Calculated properties

At the r²SCAN level, CoMnTi6 (I4/mmm, no. 139) (at 1.5 gigapascals) shows a near-Fermi-level density of states (DOS, window half-width ≈ 0.2 eV) of 1.091 states/eV per atom. According to r²SCAN, PbGe3S2Te2 (R-3m, no. 166) has a computed direct band gap of 0.554 eV. According to GW (G0W0 from r2SCAN), Tl2K3Br5 (I4/mmm, no. 139) has a computed E_gap of 4.36 eV. At the SevenNet-0+D3(BJ) (machine-learned potential) level, C22H15Br2O6P (P1, no. 1) shows a lowest zone-center optical phonon frequency (negative if imaginary) of 17.12 cm^-1. According to HISS, ZnSc2LaN (P4/mmm, no. 123) has a near-Fermi-level density of states (DOS, window half-width ≈ 0.2 eV) of 0.477 states/eV per atom, a GH of 58.08 GPa, an isotropic Young's modulus in the Voigt–Reuss–Hill (VRH) scheme of 144.0 GPa, an elastic constant C11 of 160.9 GPa, an elastic constant C12 of 84.05 GPa and an elastic constant C13 of 35.73 GPa. At the SevenNet-0+D3(BJ) (machine-learned potential) level, Al3Ga4As7 (C2, no. 5) (C2-ordered, unlike-pair fraction 62%) shows a lowest zone-center optical phonon frequency (negative if imaginary) of 73.20 cm^-1. According to GGA-PBEsol, ZnAlMn2 (P4/mmm, no. 123) has an orbital magnetic moment μL of the most magnetic species of 0.025 Bohr magnetons. At the PET-OMat-S (machine-learned potential) level, WTaGe (P-62m, no. 189) shows a GH of 97.14 GPa, an isotropic Young's modulus in the Voigt–Reuss–Hill (VRH) scheme of 254.3 GPa, an elastic constant C11 of 354.8 GPa, an elastic constant C12 of 175.5 GPa, an elastic constant C13 of 159.9 GPa and an elastic constant C33 of 305.1 GPa. According to GGA-PBEsol, Co5In2Ni (R3m) has a near-Fermi-level density of states (DOS, window half-width ≈ 0.2 eV) of 1.075 states/eV per atom, a spin polarisation near the Fermi level of -64.21 % and a largest atomic spin magnetic moment of 1.862 Bohr magnetons. At the GGA-PBEsol level, Os2FeZrB2 (Cmmm, no. 65) (parallel magnetic moments) shows a cell length a of 5.439 Å, a b-axis length of 8.829 Å, a lattice constant c of 2.981 Å, a ρ of 12.74 g/cm³ and an average nearest-neighbor distance of 2.243 Å. At the r2SCAN+rVV10 level, Zr2SnSe3Te3 (P3m1, no. 156) shows an E_form of -0.93 eV per atom. According to GGA-PBEsol, CuLi2SbS4 (Pc, no. 7) has an E_form of -0.66 eV per atom. According to CHGNet 0.3.0 (machine-learned potential), HMnOI (Pmc21, no. 26) has a mean atomic volume of 18.5 Å³/atom. According to HSE06, Zr2Si (I4/mcm) (+1.2% uniaxial strain along [110]) has a computed E_gap of 0.00 eV. Experiment gives unstrained Zr2Si (tetragonal, I4/mcm) a band gap of 0 eV (metallic, no gap). At the PBE0 level, Sc3InN4 (Pm-3m) (+2% biaxial strain in the (001) plane, other dimensions held) shows a computed direct band gap of 2.506 eV. At the r²SCAN level, VZr2Hf3N6 (P3m1, no. 156) (+2% (0001) biaxial strain) shows a near-Fermi-level density of states (DOS, window half-width ≈ 0.4 eV) of 0.428 states/eV per atom, a ΔE vs. the undeformed cell of 16.48 meV atom⁻¹ and a ⟨σ∥⟩ (tension positive) of 11.11 GPa.